Within DFT (PBEsol), the neutral silver vacancy (V$_\text{Ag}$) in Sr$_2$AgGe$_2$ in C2/m (30 atoms per supercell) is found to have a density of states N(E) averaged over approximately E$_F$ ± 0.4 eV of 0.452 states/eV per atom. Within PBEsol+D3, MgHg$_4$STe$_4$(100) surface in I$\bar{4}$m2 (film thickness 9.1 Å) is found to have an ionization potential (IP) of 5.2 eV. Within r2SCAN meta-GGA, Sc$_3$Pd$_2$In$_3$(10$\bar{1}$0) surface in P$\bar{6}$2m (film thickness 12.8 Å) is found to have an average nearest-neighbor distance ⟨d$_{NN}$⟩ of 2.781 Å, a slab thickness d between the centres of the outermost atoms of 11.33 Å and a smallest interatomic separation of 2.708 Å. Within TASK, Mg12Ag2AlGa in Cmmm is found to have a density of states N(E) averaged over approximately E$_F$ ± 0.4 eV of 0.314 states/eV per atom.